First-principles data

crystal, symmetry, system, functional, remark, result
cubic RhAsSe, "P213, no. 198", -, r²SCAN, without LO-TO splitting, highest zone-center phonon 274 cm⁻¹
Sb2ScAlO6, R3m, +0.75% shear strain between [1-100] and [0001], r²SCAN, -, lowest optical phonon at the zone centre (negative if imaginary) 70.97 cm⁻¹; mean electronic relative permittivity 4.527; long-wavelength refractive index (mean over directions) 2.128
monoclinic TlMgAlI2Br4, "C2, no. 5", -, GGA-PBEsol, -, volume 33.1 Å³ per atom
rhombohedral ordered Cd0.4Zn0.6S0.8Se0.2, "R3m, no. 160", -, GGA-PBEsol, -, bulk modulus 67 GPa
YFeOSe2, C2/m, -, HSE, doubtful: the cell isn't fully relaxed, calculated band gap 0.00 eV
rhombohedral MgCN2 (magnesium carbodiimide), "R-3m, no. 166", -1% uniaxial deformation along [0001], DFT-LDA, -, "energy relative to the unstrained cell 1.266 meV/atom; uniaxial stress, positive in tension -3.672 GPa"
monoclinic CaP (calcium monophosphide), "C2/m, no. 12", -, HSE, -, density of states within about 0.2 eV of the Fermi level 0.039 states/eV per atom
tetragonal BSi2Bi, "I-42d, no. 122", -, HSE, -, calculated band gap 0.00 eV
CaNi3Al2, P6/mmm, at 2 GPa, GGA-PBEsol, doubtful, density of states within about 0.2 eV of the Fermi level 0.389 states/eV per atom
rhombohedral BiAuTe2, "R-3m, no. 166", -, r²SCAN, -, formation energy -0.07 eV per atom
Sr2Y2AgAuSe2Te4, Amm2, -, SevenNet-0 (machine-learned potential), -, volume 29.2 Å³ per atom
monoclinic BaSr2NiO4, "C2/c, no. 15", under an applied pressure of 2.5 GPa, MACE-MPA-0+D3(BJ) (machine-learned potential), without LO-TO splitting, highest zone-center phonon 540 cm⁻¹